r2SCAN+rVV10 run on Ge2Bi5 (P1, triclinic) finished: net moment = 0.0 μB per atom
DFT (r2SCAN) run on AuGaZrO4 (C2/m, monoclinic) finished: net moment = 0.0 μB per atom
DFT (r2SCAN) run on Ca3MnN3 (P63/m, hexagonal) finished: net moment = 0.0 μB per atom
r2SCAN+rVV10 run on Sb4Se5S (P21/c, monoclinic) finished: net moment = 0.0 μB per atom
r2SCAN+rVV10 run on Bi2MnHfS6 (P21/c, monoclinic) finished: net moment = 0.0 μB per atom
DFT (r2SCAN) run on Ba2HfReN5 (Pnma, orthorhombic) finished: net moment = 0.0 μB per atom
r2SCAN+rVV10 run on senarmontite (antimony sesquioxide) finished: net moment = 0.0 μB per atom
r2SCAN+rVV10 run on NaCu3Te2 (R3m, rhombohedral) finished: net moment = 0.0 μB per atom
DFT (r2SCAN) run on Be3Zn3P4 (Pmm2) finished: net moment = 0.0 μB per atom
r2SCAN+rVV10 run on ZnInSbPo (R3m, rhombohedral) finished: net moment = 0.0 μB per atom
r2SCAN+rVV10 run on GeS3 (C2221, orthorhombic) finished: net moment = 0.0 μB per atom
r2SCAN+rVV10 run on ZnScInSe4 (P21/m) finished: net moment = 0.0 μB per atom
r2SCAN+rVV10 run on InAlSnO5 (P-1, triclinic) finished: net moment = 0.0 μB per atom
r2SCAN+rVV10 run on NaHgAs (Cmcm, orthorhombic) finished: net moment = 0.0 μB per atom
DFT (r2SCAN) run on MoCrB4 (R3m, rhombohedral) finished: net moment = 0.0 μB per atom
r2SCAN+rVV10 run on ZnGa2SiS6 (C2, monoclinic) finished: net moment = 0.0 μB per atom